First-principles data

Within r2SCAN meta-GGA, AlB2P3O12 (#1) is found to have a D_calc of 2.25 g/cm3 and a cohesion energy of 5.92 eV/atom.